compound	symmetry	system	functional	remark	spectral width of the emission at T = 300 K (h⁺ capture, initial q = -2) [eV]
CuP2Se	Pbca	v_P defect, Wyckoff 8c, x = 0.2, y = 0.52, z = 1.0	r2SCAN+rVV10 with HSE06 band edges	further charges may be stable	0.30